Compound & Space group & Case & Theory & Result & experiment \\
\hline
NbAlCN(11-20) surface & P3m1, trigonal & 4.8 Å thick layer & DFT (r2SCAN) & theoretical band gap 0.0 eV & - \\
Al3Ni5 & Cmmm, orthorhombic & - & SOGGA11 & density of states within about 0.4 eV of the Fermi level 0.472 states/eV per atom & - \\
ordered In0.5Ga0.25Al0.25P & Pm, monoclinic & neutral indium-site vacancy (site 2 of 4), periodic cell with 32 atoms & hybrid DFT (HSE06) & theoretical widest gap near the Fermi level 1.608 eV; theoretical gap between filled and empty levels 0.000 eV & undoped In0.5Ga0.25Al0.25P (alloy, F-43m): band gap = 2.25 eV (disordered alloy, at direct-indirect crossover composition) \\
In2Si2O7 & C2/m & Mn substituting for In, 1 in 6 & LDA+U & net spin moment of the cell 4 μB; largest spin moment on one atom 3.845 μB & - \\